DFT results

PET-OMAD-S (machine-learned potential) run on hexagonal ZrAuAl (P6₃/mmc), -1.5% [112̄0] uniaxial strain (remark: without LO-TO splitting) finished: highest optical phonon frequency at Γ = 337 1/cm
PBEsol run on orthorhombic Hf₄CN₃ (Amm2) (remark: without LO-TO splitting) finished: highest optical phonon frequency at Γ = 635 1/cm
PBEsol run on rhombohedral SrLaPSe (R3m) finished: average electron effective mass = 0.35 m0
r2SCAN run on Ga6As5Sb (Pmm2) finished: cell parameter a = 4.066 angstrom, cell length b = 12.21 angstrom, lattice parameter c = 5.730 angstrom, ρ_calc = 5.342 g cm⁻³, mean nearest-neighbor separation = 2.469 angstrom
r2SCAN+D4+SOC run on monoclinic Rb₂CaThO₄ (P2/m), (010) biaxial strain, ε = +3.6% finished: strain-induced change in total energy = 19.92 meV/atom, half-trace of the in-plane stress tensor (compression negative) = 4.579 GPa
PBEsol run on tetragonal RuCoNiAl₃ (P4mm), (001) biaxial strain, ε = +1% finished: V/N = 12.3 Å^3/atom
r2SCAN+rVV10 run on Mo2Ni4Al3Ga3 (I4/mmm) finished: near-Fermi-level density of states (DOS, window half-width ≈ 0.4 eV) = 0.456 states/eV per atom
HSE06 run on La2CuSi (Pmmm) finished: theoretical bandgap energy = 0.00 eV
r2SCAN run on Cs2CaCd2Te4 (C2/m) finished: average first-shell bond length around the Te site = 2.882 angstrom
PBEsol run on rhombohedral SrHfN₂ (R3̄m), in the unit cell of CaHfN₂ (remark: without LO-TO splitting) finished: highest optical phonon frequency at Γ = 663 1/cm
HSE12s run on Ag2Zn (I4/mmm) finished: V/N = 16.8 Å^3/atom
SevenNet-0 (machine-learned potential) run on rhombohedral GaSnO₂ (R3̄m) finished: G_VRH = 41.12 GPa, aggregate Young's modulus Y (VRH) = 109.7 GPa, elastic modulus C11 = 174.4 GPa, elastic modulus C12 = 84.19 GPa, elastic modulus C13 = 48.86 GPa, elastic modulus C33 = 284.5 GPa
HSE06 run on tetragonal Mg₄Cu₃In (P4/mmm) finished: theoretical bandgap energy = 0.00 eV
AM05 run on trigonal LaY₂NC₂ (P3̄m1), (0001) biaxial strain, ε = +2% finished: V/N = 17.1 Å^3/atom
HISS+SOC run on Ti2HgCl4 (C2/m), at 1.5 GPa finished: theoretical minimum vertical band gap = 0.983 eV
PBEsol run on tetragonal BaMgAg₂In (I4̄m2) (remark: without LO-TO splitting) finished: highest optical phonon frequency at Γ = 192 1/cm